RPBE//rev-vdW-DF2 predicts that MoO<sub>2</sub>Br<sub>2</sub>* + H* → MoO<sub>2</sub>Br* + HBr* on Mo(110) (5.3 H/nm² precoverage) (1.12 nm² cell) (remark: it may split as it lands; no saddle, and the path may rise further) has a barrier along the proposed path, relative to the separately adsorbed reactants of 2.40 eV. optB88-vdW//rev-vdW-DF2 predicts that Al(C<sub>2</sub>H<sub>5</sub>)<sub>3</sub>* + TaCl<sub>5</sub>* -> Al(C<sub>2</sub>H<sub>5</sub>)<sub>3</sub>Cl* + TaCl<sub>4</sub>* on Al-terminated Al<sub>3</sub>Ta (110) (remark: the same calculation in rev-vdW-DF2 missed its lab check; the program warned about an electronic state; close to its periodic image, so may depend on the cell's size; a lower path, on which other bonds change too, may exist; a much lower path may exist; no saddle was found on the path; further bonds break past the saddle) has a barrier along the proposed path, relative to the separately adsorbed reactants of 1.50 eV. r²SCAN+rVV10//rev-vdW-DF2 gives the reaction NH3* + O* → NH2* + OH* on Ru(0001) precovered with 7.9 O per nm² (1.02 nm² cell) (remark: the same calculation in rev-vdW-DF2 missed its lab check on clean surfaces' barriers; a lower minimum lies just before the saddle; no saddle was found on the path) a barrier along the proposed path, relative to the separately adsorbed reactants of 1.22 eV. rev-vdW-DF2 gives the surface reaction BH<sub>3</sub>(ads) + Cl(ads) → BH<sub>2</sub>(ads) + HCl(ads) on Rh(211) (remark: this method missed its lab check; probably too high; no saddle, and the path may rise further; a reactant or product has no intact minimum) a barrier along the proposed path, relative to the separately adsorbed reactants of 1.71 eV. RPBE//rev-vdW-DF2 predicts that the reaction iPr-amd* + HI* → HiPr-amd* + I* on Cu(111) (HiPr-amd: N,N'-diisopropylacetamidine, iPr-amd: N,N'-diisopropylacetamidinate) (remark: probably too high; no saddle, as the path falls straight to the products) has a barrier along the proposed path, relative to the separately adsorbed reactants of 0.10 eV. r²SCAN+rVV10//rev-vdW-DF2 predicts that the reaction Al(N(CH3)2)3* + Co(tmeda)Cl2* → Al(N(CH3)2)3Cl* + Co(tmeda)Cl* on Al/Co-terminated CoAl(110) (tmeda: tetramethylethylenediamine) (remark: the same calculation in rev-vdW-DF2 missed its lab check; the energy of spin polarization is rev-vdW-DF2's; close to its periodic image, so may depend on the cell's size; may be too high, as its change with spin is borrowed; the barrier may be far too high, as the path may not begin at the reactant's lowest pose; no saddle, as the path falls straight to the products; the slab's lower magnetic state isn't used) has a barrier along the proposed path, relative to the separately adsorbed reactants of 0.60 eV. RPBE//rev-vdW-DF2 gives the reaction TaBr* + H* → Ta* + HBr* on N-terminated ε-TaN(10-11) (remark: a much lower path may exist; no saddle, and the path may rise further) a barrier along the proposed path, relative to the separately adsorbed reactants of 3.95 eV.